compound & symmetry & theory & remark & result \\
\hline
Dy$_3$ReO$_7$ & C222$_1$, No. 20 & HSE06 hybrid DFT & 4f levels left out & calculated smallest direct band-gap energy E$_g$,dir 1.86 eV \\
Sr$_4$OF$_6$ & P4$_2$/nmc, No. 137 & HSE06 hybrid DFT & - & calculated smallest direct band-gap energy E$_g$,dir 5.47 eV; bandgap calculated with spin–orbit coupling (SOC) 5.47 eV \\